DFT results

With r2SCAN on r2SCAN+rVV10 geometries, we obtain for a surface Ni atom (bonded to 4 Si, and to C and Zn of the adsorbate; 0.3 Å above the adsorbate-free surface's top heavy atom) beside intact adsorbed ZnMe2 on clean (010) face of orthorhombic NiSi (Pnma, shortest axis b) (at a coverage of 0.89/nm²) (remark: the thin slab distorts; the surface is metastable, as it has a lower form; at best metastable, as a reacted form is lower) a ground-state QTAIM charge of Ni of -0.27 e and a Bader charge on Ni in the core-hole state, including the charge of the hole of 0.07 e.

Calculations on the Niᵢ defect in Ta₂N (P-31m, trigonal) with r²SCAN yield a Bader charge on Ni of -1.16 e, a local magnetic moment on Ni of 0.0 μB, a V_rel of 10.6 Å^3, a shortest Ni-Ta interatomic distance of 2.32 Å and a shortest Ni-N interatomic distance of 2.56 Å.

With r²SCAN, we obtain for Ni replacing Ta at the coherent twin interface with (112) twin plane in Ta (Im-3m, cubic) (after a lateral shift from the ideal structure) a Bader charge on Ni at the site closest to the fault plane of -0.91 e, a nearest-neighbour distance of Ni at the site closest to the fault plane of 2.748 Å, a Bader charge on Ni in the bulk-like region far from the fault of -0.93 e, a distance between Ni and its closest neighboring atom, far from the fault of 2.809 Å and a ΔV_rel at a site remote from the fault plane of -7.2 Å^3.

With r2SCAN+rVV10, we obtain for free-standing monolayer 1H-MoS₂ with three empty S columns encircling one ring and one adsorbed Ni atom (at its adsorption site) a Bader charge on the Ni atom of -0.16 e, a Ni magnetic moment (Hirshfeld) of 0.57 μB, a net magnetic moment (spin) of 2 μB and a nearest-neighbor Ni–Mo distance of 2.41 Å.

Calculations on the Niᵢ defect in WN (Pm-3m, cubic) with r²SCAN yield a Bader charge on Ni of 1.04 e, a local magnetic moment on Ni of 1.35 μB, a V_rel of 6.7 Å^3 and a shortest Ni-N interatomic distance of 2.05 Å.

Calculations on Ni diffusing interstitially in MoN (Pnma, orthorhombic) (lattice constants b < c < a) with r²SCAN yield a net Bader charge of the Ni atom in the transition state of 0.00 e, a local magnetic moment on Ni in the transition state of 0.0 μB, a relaxation volume at the saddle point of 17.5 Å^3, a shortest Ni–N separation in the transition-state geometry of 1.68 Å and a shortest Ni–Mo separation in the transition-state geometry of 2.15 Å.

Calculations on a lone nickel (Ni) atom on free-standing monolayer h-BN with an isolated B vacancy, lattice stretched 4% in both in-plane directions (at its adsorption site) with r2SCAN+rVV10 yield a Bader charge on the Ni atom of 1.07 e, a Ni magnetic moment (Hirshfeld) of 0.76 μB, a net magnetic moment (spin) of 1 μB and a nearest-neighbor Ni–N distance of 1.79 Å.

Calculations on an Ni atom dissolved interstitially in amorphous CaMgSi₂O₆ (charge state q = +2, lowest-energy site per supercell, averaged over supercells) with r²SCAN (remark: a learned potential made the glass) yield a Bader charge on the Ni atom of 1.29 e and a net magnetic moment (spin) of 2 μB.

Calculations on a surface Ni atom (bonded to 6 Al and 4 Ni, and to Ta of the adsorbate; 0.1 Å below the adsorbate-free surface's top heavy atom) beside intact adsorbed TaF5 on bare NiAl (110) substrate (at a coverage of 1.08/nm²) with r2SCAN on r2SCAN+rVV10 geometries yield a ground-state QTAIM charge of Ni of -2.02 e and a Bader charge on Ni in the core-hole state, including the charge of the hole of -1.32 e.

Calculations on Ni migration by the interstitial mechanism in HfN (Fm-3m) with r²SCAN yield a net Bader charge of the Ni atom in the transition state of -0.07 e, a local magnetic moment on Ni in the transition state of 0.0 μB, a relaxation volume at the saddle point of 17.1 Å^3, a shortest Ni–N separation in the transition-state geometry of 1.84 Å and a shortest Ni–Hf separation in the transition-state geometry of 2.15 Å.

Calculations on Ni diffusing interstitially in TiAlN₂ (I4₁/amd, tetragonal) (ordered alloy) with r²SCAN yield a Q_Bader(Ni), lowest-energy state of -0.29 e, a μ(Ni) in the lowest-energy state of 0.0 μB, a defect relaxation volume in the ground state of 17.6 Å^3, a closest Ni-N contact in the lowest-energy structure of 1.82 Å, a closest Ni-Al contact in the lowest-energy structure of 2.07 Å and a closest Ni-Ti contact in the lowest-energy structure of 2.27 Å.

Calculations on Ni migration by the interstitial mechanism in Ta2C (P-3m1) with r²SCAN yield a net Bader charge of the Ni atom in the transition state of -0.71 e, a local magnetic moment on Ni in the transition state of 0.0 μB, a relaxation volume at the saddle point of 16.1 Å^3, a shortest Ni–C separation in the transition-state geometry of 1.87 Å and a shortest Ni–Ta separation in the transition-state geometry of 2.11 Å.